First-principles data

According to ωB97M(2)//PBE0-D3(BJ), the gas-phase reaction AlH2Me → AlH2 + Me (remark: not checked against measurements) has a bond dissociation enthalpy at 298 K of 350.1 kJ/mol.